DFT results

Formula  Case  Functional  Remark  Reaction threshold energy from thermochemistry at 0 K [eV]
the gas-phase ion-pair formation e⁻ + Zn(Me-amd)2 → Zn(Me-amd)⁺ + Me-amd⁻ + e⁻  Me-amd: N,N'-dimethylacetamidinato  PBE0-D3(BJ)//ωB97X-D3(BJ)  not checked against measurements  8.56
the gas-phase dissociative ionization e⁻ + Ta(O)Me2 → TaMe2 + O⁺ + 2 e⁻  -  r2SCAN-D4//ωB97X-D3(BJ)  not checked against measurements  22.11
the gas-phase dissociative electron attachment e⁻ + ReF3 → ReF2 + F⁻  -  CCSD(T)//ωB97X-D3(BJ)  not checked against measurements  1.15
dissociative (e,2e) reaction of gas-phase HfS<sub>2</sub> leading to neutral HfS and the S⁺ ion  -  CCSD(T)//ωB97X-D3(BJ)  not checked against measurements  14.66
fragmentation of an isolated MoCl<sub>2</sub>(OH) molecule into MoCl<sub>2</sub>⁻ and OH upon electron attachment  -  CCSD(T)//ωB97X-D3(BJ)  not checked against measurements  1.85
electron-induced heterolytic cleavage HSCH<sub>2</sub>CH<sub>2</sub>SH → HSCHCH<sub>2</sub>SH⁺ + H⁻ with isomerization of the cation in the gas phase  parent molecule: 1,2-ethanedithiol  PBE0-D3(BJ)//ωB97X-D3(BJ)  not checked against measurements  10.08
gas-phase dissociative electron attachment e⁻ + GeMe(NMe2) → Ge(NMe2)⁻ + CH3  -  CCSD(T)//ωB97X-D3(BJ)  not checked against measurements; a ground state's spin is unsure  2.40
the gas-phase dissociative electron attachment e⁻ + TaFCl → TaF⁻ + Cl  -  ωB97M-V//ωB97X-D3(BJ)  not checked against measurements; a ground state's spin is unsure  4.27
fragmentation of an isolated ScCl<sub>3</sub>(C<sub>2</sub>H<sub>4</sub>) molecule into ScCl<sub>3</sub>⁻ and C<sub>2</sub>H<sub>4</sub> upon electron attachment  -  ωB97M-V//ωB97X-D3(BJ)  not checked against measurements  -1.10
gas-phase dissociative ionization e⁻ + GaH3(SMe2) → GaH3 + Me2S⁺ + 2 e⁻  -  PBE0-D3(BJ)//ωB97X-D3(BJ)  not checked against measurements  9.23
gas-phase dissociative electron attachment e⁻ + AsEt2 → AsEt⁻ + C2H5  -  r2SCAN-D4//ωB97X-D3(BJ)  not checked against measurements  1.47
gas-phase dissociative electron attachment e⁻ + HNMe2 → CH2NHMe + H⁻  parent molecule: dimethylamine  PBE0-D3(BJ)//ωB97X-D3(BJ)  not checked against measurements  3.15
the gas-phase ion-pair formation e⁻ + IF3 → IF2⁺ + F⁻ + e⁻  -  ωB97M-V//ωB97X-D3(BJ)  not checked against measurements  9.49
gas-phase electron-impact dissociative ionization e + InH<sub>2</sub>(AsH<sub>3</sub>) → InH<sub>2</sub>⁺ + AsH<sub>3</sub> + 2e  -  r2SCAN-D4//ωB97X-D3(BJ)  not checked against measurements  7.09
the gas-phase dissociative electron attachment e⁻ + GaCl(OH2) → Ga(OH2) + Cl⁻  -  CCSD(T)//ωB97X-D3(BJ)  not checked against measurements  1.30
fragmentation of an isolated GeCl<sub>3</sub>(OSiH<sub>3</sub>) molecule into GeCl<sub>3</sub>⁻ and SiH<sub>3</sub>O upon electron attachment  -  PBE0-D3(BJ)//ωB97X-D3(BJ)  not checked against measurements  0.38
gas-phase dissociative ionization e⁻ + RuCp(CO) → Ru(CO) + Cp⁺ + 2 e⁻  -  r2SCAN-D4//ωB97X-D3(BJ)  not checked against measurements  11.69
the gas-phase dissociative ionization e⁻ + O2CH → CO2 + H⁺ + 2 e⁻  parent molecule: the neutral radical of the formato ligand  r2SCAN-D4//ωB97X-D3(BJ)  not checked against measurements  13.29
gas-phase ion-pair formation e⁻ + Cr(acac)3 → Cr(acac)2⁺ + acac⁻ + e⁻  acac: acetylacetonato  B2GP-PLYP-D3(BJ)//ωB97X-D3(BJ)  not checked against measurements  7.15
MoF(g) + e⁻ → Mo⁻(g) + F(g)  -  PBE0-D3(BJ)//ωB97X-D3(BJ)  not checked against measurements  4.32
the gas-phase dissociative electron attachment e⁻ + c-C4H2F6 → C4HF6 (SMILES FC1(F)[CH]C(F)(F)C1(F)F) + H⁻  parent molecule: 1,1,2,2,3,3-hexafluorocyclobutane  PBE0-D3(BJ)//ωB97X-D3(BJ)  not checked against measurements  3.67
fragmentation of an isolated Al(SiH<sub>3</sub>)<sub>2</sub> molecule into Al(SiH<sub>3</sub>)⁻ and SiH<sub>3</sub> upon electron attachment  -  r2SCAN-D4//ωB97X-D3(BJ)  not checked against measurements  0.93
gas-phase dissociative ionization e⁻ + Rh(Me-amd)(CO)2 → Rh(Me-amd)(CO) + CO⁺ + 2 e⁻  Me-amd: N,N'-dimethylacetamidinato  PBE0-D3(BJ)//ωB97X-D3(BJ)  not checked against measurements  16.27
the gas-phase dissociative ionization e⁻ + Rh(iPr-amd) → Rh⁺ + iPr-amd + 2 e⁻  iPr-amd: N,N'-diisopropylacetamidinato  r2SCAN-D4//ωB97X-D3(BJ)  not checked against measurements; a ground state's spin is unsure; an atom's spin-orbit lowering may be too small  10.69
gas-phase DEA channel TiCl(OH) + e⁻ → TiCl + OH⁻  -  r2SCAN-D4//ωB97X-D3(BJ)  not checked against measurements  3.56
gas-phase dissociative electron attachment e⁻ + InMe(dmp) → InMe + dmp⁻  dmp: 3-dimethylaminopropyl  PBE0-D3(BJ)//ωB97X-D3(BJ)  not checked against measurements  1.61
gas-phase dissociative ionization e⁻ + 4-MeOC6H4NH2 → C6H6NO (SMILES Nc1ccc([O])cc1) + CH3⁺ + 2 e⁻  parent molecule: 4-methoxyaniline  B2GP-PLYP-D3(BJ)//ωB97X-D3(BJ)  this method's mean absolute error is over its lab check's limit; spin-contaminated  12.24
GaF<sub>2</sub>⁺ formation from gas-phase GaF<sub>2</sub>Cl (e⁻ + GaF<sub>2</sub>Cl → GaF<sub>2</sub>⁺ + Cl + 2e⁻)  -  r2SCAN-D4//ωB97X-D3(BJ)  not checked against measurements  13.45
non-resonant production of the fragment ion pair Mo⁺ + OH⁻ by electron impact on gaseous Mo(OH)  -  ωB97M-V//ωB97X-D3(BJ)  not checked against measurements  8.83
gas-phase dissociative ionization e⁻ + InMe(NMe2) → In(NMe2)⁺ + CH3 + 2 e⁻  -  ωB97M-V//ωB97X-D3(BJ)  not checked against measurements  7.67
gas-phase dissociative electron attachment e⁻ + SnEt2Cl → SnEtCl⁻ + C2H5  -  PBE0-D3(BJ)//ωB97X-D3(BJ)  not checked against measurements  -0.01
dissociative electron attachment to gas-phase HfHCl<sub>2</sub> yielding Cl⁻ and HfHCl  -  CCSD(T)//ωB97X-D3(BJ)  not checked against measurements  1.78